Simulation summary

a periodic stack of TiO2 and GeO2 (100) layers sharing one rutile lattice (alternating layers 2 and 1 cation planes thick, mechanically free) was studied in DFT (LDA) (remark: not checked against measurements), where its energy relative to 0.667 rutile TiO2 + 0.333 rutile GeO2 equals 0.2 meV per formula unit.